Computed values

cubic HfPd$_3$ intermetallic in #221, Ti incorporated on the Hf sublattice (TiHf), 1 of 8 replaced / DFT-LDA (remark: doubtful: the average over energy may be far from the value at the Fermi level itself, and can even change the other way) / DOS within ~0.4 eV of E$_F$: 0.398 states/eV per atom
monoclinic lanthanum arsenide (LaAs$_5$) in #11, neutral As vacancy (VAs) (3-fold site), arsenic-rich, 36 atoms/cell / SevenNet-0 (machine-learned potential) (remark: doubtful: it relaxed to a cell whose proportions differ from the given one's by over 8%) / defect formation enthalpy ΔH$_f$: 0.43 eV
Nb2C in Pbcn / rev-vdW-DF2 / DOS within ~0.4 eV of E$_F$: 0.561 states/eV per atom
tetragonal lanthanum iridium palladium arsenide (LaIrPdAs$_2$) in #129, Pb incorporated on the As sublattice (PbAs) (5-fold site), 1 of 16 replaced / optB88-vdW (remark: doubtful: the differences between the cells may be largely numerical noise or rounding) / DOS within ~0.4 eV of E$_F$: 0.440 states/eV per atom
monoclinic Pt$_2$Pd$_2$Ni$_5$ intermetallic in #12 / HISS / net magnetic moment μ: 0.66 Bohr magnetons per atom
monoclinic palladium indium fluoride (Pd$_2$InF$_8$) in #12, O incorporated on the F sublattice (OF) (site 3 of 3), 1 of 24 replaced / r2SCAN meta-GGA / unit-cell edge length a: 9.125 Å / cell length b: 6.804 Å / c-axis lattice parameter: 4.888 Å / doped-site bond distance d$_{avg}$, averaged over the 2 nearest neighbours: 1.962 Å / ΔV/V (per-atom volumes): 0.478 %
ZrIrCuAl in F-43m, (110) surface, 4.4 Å film / r2SCAN meta-GGA / DOS within ~0.2 eV of E$_F$: 1.013 states/eV per atom
trigonal Li$_2$RhO$_2$F in #164 / HSE06 hybrid DFT / computed largest spacing between adjacent energy levels near the Fermi level: 3.694 eV / computed electronic gap between occupied and empty levels: 3.694 eV
orthorhombic cadmium zinc sulfide (Cd$_4$ZnS$_5$) in #44, (100) surface, d$_{slab}$ = 8.1 Å / PBEsol+D3(BJ) / ionisation energy: 6.06 eV
rhombohedral Ga$_2$AlB$_2$As$_5$ in #160, neutral As vacancy (VAs) (next to 3 Al and 1 Ga), 30-atom cell, chemical potentials of the pure elements / GGA-PBEsol / defect formation enthalpy ΔH$_f$: 2.04 eV
monoclinic Pd$_2$Ni$_3$ intermetallic in #6 / EAM (force field) / θ$_D$ from elastic constants: 298.9 K
Nb5Te4 in I4/m, Sc substituting for Nb (7-fold site), 1 in 15 / vdW-DF2 (remark: doubtful: it includes the strain energy of another functional's geometry) / substitution energy: -4.84 eV
SrZnAsF, (100) thin film, ~8 Å thick, outermost As replaced by Sb / GGA-PBEsol / nearest-neighbor distance averaged over all atoms: 2.448 Å / z$_{max}$ − z$_{min}$ of the atomic positions: 6.979 Å / d$_{NN}$ between a substituted site and the rest of the film: 2.522 Å
tetragonal Y$_5$Ag$_2$In intermetallic in #140, Mg incorporated on the In sublattice (MgIn), 1 of 4 replaced / DFT-LDA (remark: doubtful: it includes the strain energy of another functional's geometry) / substitution energy: 1.40 eV
tetragonal CaMgCu intermetallic in #129 / PET-MAD-S 1.6 (machine-learned potential) / G$_H$: 22.19 GPa / modulus of elasticity (Hill average): 56.32 GPa / elastic stiffness c11: 60.13 GPa / elastic stiffness c12: 34.25 GPa / elastic stiffness c13: 29.99 GPa / elastic stiffness c33: 57.45 GPa
auricupride (AuCu$_3$), Ge incorporated on the Au sublattice (GeAu), 1 of 8 replaced / MS-B86bl / DOS within ~0.4 eV of E$_F$: 0.299 states/eV per atom